DFT results

RPBE//r²SCAN+rVV10 predicts that the reaction SiCl3* + H* → SiCl2* + HCl(g) (elimination from an adsorbed fragment; the group's Cl leaves with the other site's H) at neighbouring atoms of two dimers in one row (Si-SiCl3 and Si-H) on otherwise H-terminated Si(001)-(2×1) (2.36 nm² simulation cell) (remark: not checked against measurements; a lower path may exist) has an activation energy barrier (E_a) of 3.04 eV.